| Crystal | Space group | Case | Theory | Result |
|---|---|---|---|---|
| Co4PdCu | P-6 | uniaxial strain ∥ [11-20]: -0.8% | DFT (PBEsol) | DOS near EF (about ±0.2 eV) 0.914 states/eV per atom; spin polarization ratio near the Fermi energy -68.68 %; maximum spin magnetic moment on a single atom 1.764 μB; E_strained − E_unstrained 0.499 meV per atom; uniaxial normal stress (compression negative) -1.781 GPa |
| WAs | Pnma | - | DFT-LDA | DOS near EF (about ±0.2 eV) 0.451 states/eV per atom |
| V3NP | I4/mcm | constrained to the Cr3NP lattice | r2SCAN meta-GGA | DOS near EF (about ±0.2 eV) 0.773 states/eV per atom |
| TiPt3Zn2 | P4/mmm | - | r2SCAN meta-GGA | DOS near EF (about ±0.2 eV) 0.573 states/eV per atom |